First-principles data

Within r2SCAN, Pt₃Ge₅ in Pm is found to have a magnetic moment per atom of 0.00 μB/atom.